How well do first-principles methods describe Ca2Bi2O5 (P-1)?

Density. Calculations give 6.32 g/cm³ with HSE06, 6.43 g/cm³ with r2SCAN and 6.59 g/cm³ with r²SCAN+rVV10. Measurements give 6.468 g/cm³ (from XRD lattice parameters).